crystal	space group	functional	remark	result	measured
N2 Te1 Th2	I4/mmm, No. 139	r²SCAN	-	lattice thermal conductivity along the a axis at 300 K from the Boltzmann transport equation with r2SCAN 14.46 W/(m·K); phonon thermal conductivity along b at 300 K from r²SCAN Boltzmann transport calculations 14.46 W/(m·K); r2SCAN BTE lattice thermal conductivity along c at 300 K 2.85 W/(m·K); κ-weighted median phonon MFP (r2SCAN, BTE, 300 K) 20.6 nm; average lattice thermal conductivity κL at 300 K without isotope scattering (Boltzmann transport equation, r2SCAN) 10.71 W/(m·K); four-phonon contribution to the total scattering rate of heat-carrying phonons at 300 K (BTE, r2SCAN) 14.0 %	-
Ba2 Si1	Pnma, No. 62	r²SCAN	-	lattice thermal conductivity along the a axis at 300 K from the Boltzmann transport equation with r2SCAN 1.02 W/(m·K); phonon thermal conductivity along b at 300 K from r²SCAN Boltzmann transport calculations 1.09 W/(m·K); r2SCAN BTE lattice thermal conductivity along c at 300 K 1.05 W/(m·K); κ-weighted median phonon MFP (r2SCAN, BTE, 300 K) 12.3 nm; average lattice thermal conductivity κL at 300 K without isotope scattering (Boltzmann transport equation, r2SCAN) 1.06 W/(m·K); four-phonon contribution to the total scattering rate of heat-carrying phonons at 300 K (BTE, r2SCAN) 10.4 %	-
Cu2 In2 Mg1 S5	Cm, No. 8	r²SCAN	-	lattice thermal conductivity along the a axis at 300 K from the Boltzmann transport equation with r2SCAN 5.11 W/(m·K); phonon thermal conductivity along b at 300 K from r²SCAN Boltzmann transport calculations 6.24 W/(m·K); r2SCAN BTE lattice thermal conductivity along c at 300 K 5.23 W/(m·K); κ-weighted median phonon MFP (r2SCAN, BTE, 300 K) 145.7 nm; average lattice thermal conductivity κL at 300 K without isotope scattering (Boltzmann transport equation, r2SCAN) 5.55 W/(m·K); four-phonon contribution to the total scattering rate of heat-carrying phonons at 300 K (BTE, r2SCAN) 17.0 %	-
Mg1 P1 Sb1 Si1	I2₁2₁2₁, No. 24	r²SCAN	-	lattice thermal conductivity along the a axis at 300 K from the Boltzmann transport equation with r2SCAN 9.77 W/(m·K); phonon thermal conductivity along b at 300 K from r²SCAN Boltzmann transport calculations 11.12 W/(m·K); r2SCAN BTE lattice thermal conductivity along c at 300 K 8.75 W/(m·K); κ-weighted median phonon MFP (r2SCAN, BTE, 300 K) 171.0 nm; average lattice thermal conductivity κL at 300 K without isotope scattering (Boltzmann transport equation, r2SCAN) 10.03 W/(m·K); four-phonon contribution to the total scattering rate of heat-carrying phonons at 300 K (BTE, r2SCAN) 7.9 %	-
orthorhombic perovskite YScO₃	-	r²SCAN	-	lattice thermal conductivity along the a axis at 300 K from the Boltzmann transport equation with r2SCAN 3.59 W/(m·K); phonon thermal conductivity along b at 300 K from r²SCAN Boltzmann transport calculations 3.33 W/(m·K); r2SCAN BTE lattice thermal conductivity along c at 300 K 3.52 W/(m·K); κ-weighted median phonon MFP (r2SCAN, BTE, 300 K) 28.9 nm; average lattice thermal conductivity κL at 300 K without isotope scattering (Boltzmann transport equation, r2SCAN) 3.49 W/(m·K); four-phonon contribution to the total scattering rate of heat-carrying phonons at 300 K (BTE, r2SCAN) 18.1 %	YScO3 (cubic sesquioxide, Ia-3): thermal conductivity = 4.1 W/(m K) (single crystal, undoped)
Ag1 Al1 Cd1 Te3	Cm, No. 8	r²SCAN	-	lattice thermal conductivity along the a axis at 300 K from the Boltzmann transport equation with r2SCAN 1.85 W/(m·K); phonon thermal conductivity along b at 300 K from r²SCAN Boltzmann transport calculations 2.24 W/(m·K); r2SCAN BTE lattice thermal conductivity along c at 300 K 1.85 W/(m·K); κ-weighted median phonon MFP (r2SCAN, BTE, 300 K) 86.3 nm; average lattice thermal conductivity κL at 300 K without isotope scattering (Boltzmann transport equation, r2SCAN) 1.96 W/(m·K); four-phonon contribution to the total scattering rate of heat-carrying phonons at 300 K (BTE, r2SCAN) 26.0 %	-
O1 S4 Zn5	I4̄m2, No. 119	r²SCAN	-	lattice thermal conductivity along the a axis at 300 K from the Boltzmann transport equation with r2SCAN 17.36 W/(m·K); phonon thermal conductivity along b at 300 K from r²SCAN Boltzmann transport calculations 17.36 W/(m·K); r2SCAN BTE lattice thermal conductivity along c at 300 K 13.72 W/(m·K); κ-weighted median phonon MFP (r2SCAN, BTE, 300 K) 195.3 nm; average lattice thermal conductivity κL at 300 K without isotope scattering (Boltzmann transport equation, r2SCAN) 16.81 W/(m·K); four-phonon contribution to the total scattering rate of heat-carrying phonons at 300 K (BTE, r2SCAN) 14.3 %	-
Cd1 N2 W1	P6₃/mmc, No. 194	r²SCAN	without scattering by electrons; metallic, and in good metals electrons carry most of the heat; the lattice part leaves out scattering by electrons, so may be too high	lattice thermal conductivity along the a axis at 300 K from the Boltzmann transport equation with r2SCAN 23.60 W/(m·K); phonon thermal conductivity along b at 300 K from r²SCAN Boltzmann transport calculations 23.60 W/(m·K); r2SCAN BTE lattice thermal conductivity along c at 300 K 3.15 W/(m·K); average lattice thermal conductivity κL at 300 K without isotope scattering (Boltzmann transport equation, r2SCAN) 17.51 W/(m·K); lattice thermal conductivity along the most conductive direction at 300 K (BTE, r2SCAN) 23.60 W/(m·K)	-
Ga1 Ge1 O3	P3̄1m, No. 162	r²SCAN	-	lattice thermal conductivity along the a axis at 300 K from the Boltzmann transport equation with r2SCAN 29.96 W/(m·K); phonon thermal conductivity along b at 300 K from r²SCAN Boltzmann transport calculations 29.96 W/(m·K); r2SCAN BTE lattice thermal conductivity along c at 300 K 20.09 W/(m·K); κ-weighted median phonon MFP (r2SCAN, BTE, 300 K) 186.4 nm; average lattice thermal conductivity κL at 300 K without isotope scattering (Boltzmann transport equation, r2SCAN) 27.20 W/(m·K); four-phonon contribution to the total scattering rate of heat-carrying phonons at 300 K (BTE, r2SCAN) 3.3 %	-
ordered CuIn₀.₅Al₀.₅Se₂	I4̄, No. 82	r²SCAN	-	lattice thermal conductivity along the a axis at 300 K from the Boltzmann transport equation with r2SCAN 5.07 W/(m·K); phonon thermal conductivity along b at 300 K from r²SCAN Boltzmann transport calculations 5.07 W/(m·K); r2SCAN BTE lattice thermal conductivity along c at 300 K 5.23 W/(m·K); κ-weighted median phonon MFP (r2SCAN, BTE, 300 K) 165.5 nm; average lattice thermal conductivity κL at 300 K without isotope scattering (Boltzmann transport equation, r2SCAN) 5.15 W/(m·K); four-phonon contribution to the total scattering rate of heat-carrying phonons at 300 K (BTE, r2SCAN) 15.8 %	-
Be1 Te2 Zn1	P4̄m2, No. 115	r²SCAN	-	lattice thermal conductivity along the a axis at 300 K from the Boltzmann transport equation with r2SCAN 21.32 W/(m·K); phonon thermal conductivity along b at 300 K from r²SCAN Boltzmann transport calculations 21.32 W/(m·K); r2SCAN BTE lattice thermal conductivity along c at 300 K 17.69 W/(m·K); κ-weighted median phonon MFP (r2SCAN, BTE, 300 K) 110.4 nm; average lattice thermal conductivity κL at 300 K without isotope scattering (Boltzmann transport equation, r2SCAN) 22.05 W/(m·K); four-phonon contribution to the total scattering rate of heat-carrying phonons at 300 K (BTE, r2SCAN) 10.9 %	-
Sc2TeS2	Immm	r²SCAN	-	lattice thermal conductivity along the a axis at 300 K from the Boltzmann transport equation with r2SCAN 6.48 W/(m·K); phonon thermal conductivity along b at 300 K from r²SCAN Boltzmann transport calculations 7.56 W/(m·K); r2SCAN BTE lattice thermal conductivity along c at 300 K 4.41 W/(m·K); κ-weighted median phonon MFP (r2SCAN, BTE, 300 K) 23.2 nm; average lattice thermal conductivity κL at 300 K without isotope scattering (Boltzmann transport equation, r2SCAN) 6.22 W/(m·K); r2SCAN four-phonon scattering fraction for heat-carrying modes at 300 K 15.13 %	-
Rb1 S2 Sc1	P6₃/mmc, No. 194	r²SCAN	-	lattice thermal conductivity along the a axis at 300 K from the Boltzmann transport equation with r2SCAN 5.04 W/(m·K); phonon thermal conductivity along b at 300 K from r²SCAN Boltzmann transport calculations 5.04 W/(m·K); r2SCAN BTE lattice thermal conductivity along c at 300 K 3.40 W/(m·K); κ-weighted median phonon MFP (r2SCAN, BTE, 300 K) 17.4 nm; average lattice thermal conductivity κL at 300 K without isotope scattering (Boltzmann transport equation, r2SCAN) 4.52 W/(m·K); four-phonon contribution to the total scattering rate of heat-carrying phonons at 300 K (BTE, r2SCAN) 7.0 %	-
Ca1 Si1 Sr1	Pnma, No. 62	r²SCAN	-	lattice thermal conductivity along the a axis at 300 K from the Boltzmann transport equation with r2SCAN 2.33 W/(m·K); phonon thermal conductivity along b at 300 K from r²SCAN Boltzmann transport calculations 2.57 W/(m·K); r2SCAN BTE lattice thermal conductivity along c at 300 K 2.49 W/(m·K); κ-weighted median phonon MFP (r2SCAN, BTE, 300 K) 32.9 nm; average lattice thermal conductivity κL at 300 K without isotope scattering (Boltzmann transport equation, r2SCAN) 2.48 W/(m·K); four-phonon contribution to the total scattering rate of heat-carrying phonons at 300 K (BTE, r2SCAN) 8.0 %	-
Cd2 Mg1 Se3	Imm2, No. 44	r2SCAN+rVV10	-	lattice thermal conductivity along the a axis at 300 K from the Boltzmann transport equation with r2SCAN 5.61 W/(m·K); phonon thermal conductivity along b at 300 K from r²SCAN Boltzmann transport calculations 4.22 W/(m·K); r2SCAN BTE lattice thermal conductivity along c at 300 K 4.96 W/(m·K); κ-weighted median phonon MFP (r2SCAN, BTE, 300 K) 120.2 nm; average lattice thermal conductivity κL at 300 K without isotope scattering (Boltzmann transport equation, r2SCAN) 5.02 W/(m·K); four-phonon contribution to the total scattering rate of heat-carrying phonons at 300 K (BTE, r2SCAN) 21.4 %	-
Ag2 Pd6 S1	Fm3̄m, No. 225	r²SCAN	without scattering by electrons; metallic, and in good metals electrons carry most of the heat; the lattice part leaves out scattering by electrons, so may be too high	lattice thermal conductivity along the a axis at 300 K from the Boltzmann transport equation with r2SCAN 1.60 W/(m·K); phonon thermal conductivity along b at 300 K from r²SCAN Boltzmann transport calculations 1.60 W/(m·K); r2SCAN BTE lattice thermal conductivity along c at 300 K 1.60 W/(m·K); average lattice thermal conductivity κL at 300 K without isotope scattering (Boltzmann transport equation, r2SCAN) 1.60 W/(m·K); lattice thermal conductivity along the most conductive direction at 300 K (BTE, r2SCAN) 1.60 W/(m·K)	-